Ti₂N [P4₂/mnm], vacancy-mediated migration of Pd, substitutional on the Ti site, paired with V_Ti
functional: optB86b-vdW on r2SCAN geometries
remark: not checked against measurements; activation energies built on it missed their lab check
migration energy for three-dimensional diffusion: 2.20 eV
peak energy of the highest impurity–vacancy exchange step, measured from the most strongly bound impurity–vacancy pair: 1.09 eV